1. YLu2F3Br6 (C2/m): r²SCAN+D3(BJ) mean separation ⟨d⟩ between yttrium and its 2 closest neighbors 2.154 Å, mean separation ⟨d⟩ between lutetium and its 2 closest neighbors 2.117 Å